First-principles data

Compound, System, Method, Remark, "Common logarithm of the reaction frequency per free site in s⁻¹ at 25 °C, gas supplied at 1 Torr", "Common logarithm of the reaction frequency per free site in s⁻¹ at 250 °C, gas supplied at 1 Torr", "Common logarithm of the reaction frequency per free site in s⁻¹ at 600 °C, gas supplied at 1 Torr"
amorphous SiO2 with 4.1 F per nm², "etch step (*O)SiF3 + F(g) → *O• + SiF4(g) (F• breaking the last Si-O back bond, from the Si side; once the site has reacted with 1 HF), at a site where one Si atom starts bonded to F at 1.56, F at 1.56, F at 1.57, O at 1.60 Å, 1.45 nm² cell", transition-state theory on HSE06-D3(BJ)//r²SCAN+rVV10, "this method missed its lab check on barriers; one patch of a glass that a learned potential made; one site of one small amorphous model; semilocal DFT tends to lower or remove radicals' barriers; the surface is metastable, as it has a lower form", 4.3, 4.2, 4.2